DFT results

Ba2CaSb2 [P-3m1], on the lattice of Ba2SrSb2 | EV93 | computed smallest direct gap: 0.751 eV
ordered Sn0.5Ge0.5O [Pc], (010)-plane biaxial strain: +1%, cell clamped out of plane | DD-RSH-CAM | computed smallest direct gap: 3.002 eV | median energy of the optical transitions: 5.989 eV
SO3 [P2_1/c] | LDA | computed smallest direct gap: 5.773 eV
AgAlSnO4 [I-4] | HSE06 | computed smallest direct gap: 1.255 eV
CsBe4As3 [P4/mmm] | LDA | computed smallest direct gap: 0.608 eV
BaLaPSe [R3m], cell parameters taken from SrLaPSe | DD-RSH-CAM | computed smallest direct gap: 1.530 eV
ordered Rb0.25K1.75O [Imm2] | HSE06 | computed smallest direct gap: 1.818 eV
Sc2STe2 [R-3m], (0001)-plane biaxial strain: +1.6%, cell clamped out of plane | HSE06 | computed smallest direct gap: 1.714 eV
C10H15N3S8 [P1] | HSE06+D3 | computed smallest direct gap: 2.608 eV
HgCdSeTe [Pmn21] | HSE06 | computed smallest direct gap: 0.436 eV
Sb2Ga2SSe5 [Cm] | HSE06+D3 | computed smallest direct gap: 1.118 eV
Ga4NP2As [Pmm2], cell parameters taken from Al4NP2As | AM05 | computed smallest direct gap: 0.370 eV